Computed values

* calcium hafnate in R3c, no. 161: LDA ΔE_f -3.72 eV atom⁻¹; vs experiment: CaHfO3 (Pnma): formation enthalpy -433 kcal/mol (298 K)